Formula	Symmetry	System	Functional	Change of the net moment by a vacancy [μB]
HfZrO4	P2_1/c, no. 14	neutral point defect V_{O}	r2SCAN	0.00